First-principles data

## wurtzite AlN with Be on 8.33% of the cation sites and O on 8.33% of the anion sites, stress-free, one quasi-random Al44Be4N44O4 cell, lowest unconstrained path found for polarization reversal in 48 formula units
r2SCAN meta-GGA results
remark: not checked against measurements
activation barrier for ferroelectric switching: 79.3 meV per formula unit

## two-atom system of uncharged Cr and Au in free space, lowest electronic state found
scalar-relativistic r²SCAN results
HOMO eigenvalue at an interatomic distance of 1.3 Å: -3.96 eV
HOMO eigenvalue at an interatomic distance of 1.4 Å: -3.59 eV
HOMO eigenvalue at an interatomic distance of 1.5 Å: -3.85 eV
HOMO eigenvalue at an interatomic distance of 1.6 Å: -4.06 eV
HOMO eigenvalue at an interatomic distance of 1.8 Å: -4.25 eV
HOMO eigenvalue at an interatomic distance of 2 Å: -4.38 eV

## bare Mo(110) versus AlN(0001), with NH2 on three in four of the top Al atoms and NH3 on the rest, initial uptake of MoCl5 after the inhibitor aniline (100 Pa; a full layer wherever it stays), precursor at 10 Pa
transition-state theory on optB88-vdW//r²SCAN+rVV10 (no better than guessing on published processes) results
remark: r2SCAN+rVV10 missed its lab check on sticking probabilities; first steps on ideal surfaces, not a film's selectivity; this approach missed its lab check on selectivity; uptake on AlN may be too low
log10 uptake rate on Mo(110) minus log10 uptake rate on AlN at 250 °C: 2.9
log10 uptake rate on Mo(110) minus log10 uptake rate on AlN at 550 °C: 1.6

## elementary step CF3C(O)O* + * → CF3CO* + O* on Ir(211)
harmonic transition-state theory on RPBE//rev-vdW-DF2 results
decadic logarithm of the forward rate coefficient in s⁻¹ at 200 °C: -3.1
decadic logarithm of the forward rate coefficient in s⁻¹ at 300 °C: -0.4
decadic logarithm of the forward rate coefficient in s⁻¹ at 400 °C: 1.5
log10 of the backward rate constant in site⁻¹ s⁻¹ at 300 °C and unit coverages: -1.1

## amorphous In-Ga-Zn-O (In:Ga:Zn = 1:3:2), O atom (bonded to 2 In and 1 Ga; 3.56 Å from the defect) at interstitial H (charge -1; as a hydroxyl; nearest metals Zn at 2.5 Å, In at 2.7 Å, Ga at 2.8 Å, In at 2.8 Å and In at 3.0 Å)
r2SCAN meta-GGA results
remark: such values missed their lab check; a learned potential made the glass; metals trap two of the electrons, and in HSE06 such forms are almost never as stable as charge +1; includes a lasting rearrangement of the glass
electric quadrupole coupling constant C_Q of the O-17 nucleus: 5.84 MHz
η_Q: 0.43

## reaction Rh(CH2CHCCH2)(Cp)* → Rh(Cp)* + CH2CHCCH2* on Rh(111)
rev-vdW-DF2 results
remark: this method puts whole depositions too far uphill
Δ_rE for separately adsorbed species: 0.05 eV

## clean (110) surface of molybdenum, C atom (in C10H24MoN3; bonded to N and 3 C; one of 2 alike) of reacted Mo(NtBu)2(NMe2)2 (split into C10H24MoN3 (on Mo) and C2H6N (on Mo)), coverage 0.65 per nm²
RPBE ΔSCF on r²SCAN+rVV10 geometries results
remark: its lab check passed, but had no case like this; other products may be lower
C 1s XPS peak position on a Fermi-referenced binding-energy scale calibrated with one measured line: 286.16 eV

## reaction [VOCl2(H2O)3]⁺(aq) ⇌ [VOCl2(OH)(H2O)2](aq) + H⁺(aq)
ωB97M-V/SMD//B3LYP-D4 with 12 explicit outer waters results
remark: this method missed its lab check; the method's mean absolute error on like measurements is 1.6 log units; a species may have a lower form
pK_a at 25 °C: -5.4
standard Gibbs free energy of reaction at 25 °C: -30.8 kJ mol⁻¹

## Ru on Pt's site in free-standing monolayer 1T-PtS2
rev-vdW-DF2 results
remark: a lower bound, as the guest's own compounds aren't counted; not checked against measurements
E_form (neutral, Pt-rich, hcp Ru reservoir): 1.18 eV
E_form (neutral, S-rich, hcp Ru reservoir): 0.19 eV

## beta-Ga2O3 [C2/m], Li on Ga's site next to N on O's site, charge 0, at a 6-fold site of Ga and a 3-fold site of O, C1 symmetry, local vibrational mode: the only one, mainly a stretch of O-N
r2SCAN meta-GGA results
remark: its lab check passed, but had no case like this
ν_harm: 1057 cm⁻¹
harmonic wavenumber after ¹⁴N → ¹⁵N isotopic substitution at the defect N atom: 1037 cm⁻¹
harmonic LVM frequency with one ¹⁶O located 1.37 Å from the defect N replaced by ¹⁸O: 1031 cm⁻¹

## Nb on Hf's site in a stack of amorphous HfO2 between Ru(0001) electrodes, 2.5 Å from the electrode's outer plane at interface 1, at a site bonded to 5 O + 3 Ru, 10.5×10¹³ per cm²
LAK results
remark: one site in one model; not checked against measurements
formation energy at the electrode's Fermi level (against bcc Nb and hcp Hf): 2.19 eV

## MoN/o-ZrO2/MoN stack in short circuit ((001)-oriented Pca2_1 film, N-terminated (0001) electrodes), 8 cation planes thick, NiAs-type MoN strained to fit the film, abrupt single-domain model, polarization counted from cubic fluorite
LDA on r²SCAN+rVV10 geometries results
remark: the same calculation in HSE06 missed its lab check; the electrode is strained by up to 7.6%; an electrode reconstructed
Φ_n (P pointing away from the interface): 1.39 eV
electron Schottky barrier height with polarization pointing toward the interface: 2.74 eV
Φ_p (P pointing away from the interface): 2.43 eV
Φ_p (P pointing toward the interface): 1.08 eV

## two-atom system of uncharged Sc and Cs in free space, lowest electronic state found, head-on collision, by centre-of-mass energy
scalar-relativistic r²SCAN results
remark: not checked against measurements
minimum approach distance at an energy of 1000 eV: 0.613 Å
minimum approach distance at an energy of 3000 eV: 0.4264 Å

## germanium-doped zinc blende Al0.67Sc0.33N, 12.5% of cation sites, with vacancy compensation on 4.17% of cation sites, stress-free, one quasi-random Al24Sc16Ge6N48 cell
r²SCAN+rVV10 results
remark: not checked against measurements
a-axis lattice parameter: 4.550 Å

## amorphous indium gallium zinc oxide (In:Ga:Zn = 2:3:1 in atomic ratio) with interstitial hydrogen
DD-PBE0 results
remark: a learned potential made the glass; not checked against measurements; some of its traps are shallow in r2SCAN, and may ionise in a larger cell
σ of ε(+1/-1) over sites: 0.28 eV
site-to-site standard deviation of the +1/-1 thermodynamic transition level, allowing any energy-lowering hop in each charge state: 0.27 eV

## reaction Ru(acac)3(g) + 9 NH3(g) → Ru(s) + 9 HCN(g) + 6 CO(g) + 39/2 H2(g), acac: acetylacetonate
RPBE//rev-vdW-DF2 results
remark: this method missed its lab check, putting depositions too far uphill
electronic energy change of the reaction, ΔE: 25.15 eV
free energy change of the reaction at 200 °C, 1 bar of each gas: 4.17 eV
free energy change of the reaction at 300 °C, 1 bar of each gas: 0.81 eV
free energy change of the reaction at 400 °C, 1 bar of each gas: -2.59 eV

## cubic yttrium oxide [Ia-3, #206], point defect B(Y), on the 8a site with 6 O neighbours at a mean 2.28 Å
DD-RSH-CAM results
remark: the carriers may be the host's own; a charge may not be stable; the host's gap may be too wide
(+4/+3) charge transition level above the VBM: 1.60 eV
(+4/+3) charge transition level below the CBM: 5.48 eV
(+3/+1) charge transition level above the VBM: 1.82 eV
(+3/+1) charge transition level below the CBM: 5.26 eV

## gas-phase dissociation CF3CF=CHF⁺ → CF3CFCF + H⁺, parent molecule: (Z)-1,2,3,3,3-pentafluoropropene
ωB97M-V//ωB97X-D3(BJ) results
remark: not checked against measurements
dissociation energy at 0 K: 8.02 eV

## model 3 of SiO2 on polar 4H-SiC surfaces, Si atom (bonded to 3 O at 1.58 to 1.79 Å and 1 C at 1.94 Å; bonded to the added C; 2.5 Å into the amorphous SiO2 from the interface at the C face (000-1) of 4H-SiC) at interstitial C (charge +2; 1.0 Å into the amorphous SiO2 from the interface at the C face (000-1) of 4H-SiC) in a stack
HSE06 hybrid DFT results
remark: one small model of the interface; atoms move off their sites; a lower structure may be missing
IAO-derived net atomic charge q(Si) in the ground state: 1.66 e

## AlH2(N(CH3)3) on the Al-termination of Al3Ta(110)
rev-vdW-DF2 results
remark: this method missed its lab check
ΔE_f [Al(s), CH4(g), NH3(g), H2(g) reference]: 1.28 eV

## reaction Pt(cyclo[CCHCHCHCH])* → Pt* + cyclo[CCHCHCHCH]* on Si-terminated PtSi(011) (axes b < a < c)
harmonic transition-state theory on r²SCAN+rVV10//rev-vdW-DF2 results
remark: the same calculation in rev-vdW-DF2 missed its lab check on barriers; the saddle has no imaginary mode on a rigid slab
decadic logarithm of the forward rate coefficient in s⁻¹ at 200 °C: 3.1
decadic logarithm of the forward rate coefficient in s⁻¹ at 300 °C: 4.9
decadic logarithm of the forward rate coefficient in s⁻¹ at 400 °C: 6.1
log10 of the backward rate constant in site⁻¹ s⁻¹ at 300 °C and unit coverages: 9.9

## θ-TaN(0001), with a full layer of NH in the places of the next N, surface N atom (bonded to 3 Ta, and to Hf of the adsorbate; level with the adsorbate-free surface's top heavy atom) beside the adsorbed product of the step N-H* + HfCl4 → N-HfCl3* + HCl, coverage 1.12 per nm²
r²SCAN ΔSCF on r²SCAN+rVV10 geometries results
remark: its lab check passed, but had no case like this; an idealized termination; the slab is probably too thin, so it may be 0.4 eV off; the product may have lower forms
N 1s XPS peak position on a Fermi-referenced binding-energy scale calibrated with one measured line: 395.65 eV
nitrogen 1s core-electron binding energy shift (ΔCEBE) from the same level in the substrate: -2.25 eV
ΔBE_initial(N 1s) vs. substrate peak: -1.95 eV
final-state relaxation term in BE(N 1s) − BE(substrate N 1s): -0.30 eV

## Ba-doped SrTiO3 perovskite (1 Ba replacing Sr per 4 f.u.), (001) film at +1% biaxial strain, space group Pmm2, pseudocubic axes a ≤ b, single domain at 0 K and fixed strain
DFT (PBEsol) results
remark: the same calculation in r2SCAN+rVV10 missed its lab check; for one orientation of the dopants; the cell is polar, so this may be a frozen ferroelectric's response; its symmetry isn't settled; omits the quantum motion that keeps real SrTiO3 non-polar
isotropic average of the static dielectric tensor: 130
total (electronic + ionic) out-of-plane dielectric constant: 235
static dielectric tensor component ε_aa: 77.6
static dielectric tensor component ε_bb: 77.6
static dielectric tensor component ε_cc: 235

## Al2PtLi [Fm-3m, #225], r2SCAN structure
LAK + Boltzmann transport with a constant mean free path results
remark: the same calculation in r2SCAN missed its lab check
apparent carrier concentration from the magnitude of the mean Hall coefficient at 295 K: 2.66 ×10²² cm⁻³
Hall mobility at 295 K normalized to a 1 nm mean free path: 2.18 cm² V⁻¹ s⁻¹